First-principles data

gaseous CuO(hfac), hfac: hexafluoroacetylacetonate
functional: r²SCAN-D4//ωB97X-D3(BJ)
remark: the singlet is spin-contaminated, so the true gap may be twice this
singlet–triplet energy difference (singlet minus triplet): 30.6 kJ/mol

gaseous RuHCl5
functional: PBE0-D3(BJ)//ωB97X-D3(BJ)
remark: the singlet is spin-contaminated, so the true gap may be twice this; spin-contaminated; a species has a lower, rearranged form
singlet–triplet energy difference (singlet minus triplet): 54.2 kJ/mol